Calculated properties

Crystal  Symmetry  Theory  Result
tetragonal SrNi4Si  P4/nmm  r²SCAN  max. atomic moment 0.13 Bohr magnetons; μ_0M_s 0.00 T; absolute spin polarisation at the Fermi level 0.00 %; lowest energy among non-FM spin configurations, referenced to FM -8 meV per magnetic atom
rhombohedral TiMo6Se2S6  R-3  r²SCAN  max. atomic moment 1.25 Bohr magnetons; μ_0M_s 0.00 T; absolute spin polarisation at the Fermi level 0.00 %; lowest energy among non-FM spin configurations, referenced to FM -15 meV per magnetic atom
tetragonal TaMoO4  I41md  r²SCAN+U  max. atomic moment 1.70 Bohr magnetons; μ_0M_s 0.00 T; lowest energy among non-FM spin configurations, referenced to FM -11 meV per magnetic atom
tetragonal Fe3Co2Be  P4/mmm  r²SCAN  max. atomic moment 3.07 Bohr magnetons; μ_0M_s 2.15 T; absolute spin polarisation at the Fermi level 36 %; lowest energy among non-FM spin configurations, referenced to FM 35 meV per magnetic atom